Simulation summary

1. ScAsTe (P4/nmm): SCAN+rVV10 density of states within about 0.2 eV of the Fermi level 0.359 states/eV per atom
2. OsRuRh8 (P2/m): vdW-DF-cx density of states within about 0.2 eV of the Fermi level 1.173 states/eV per atom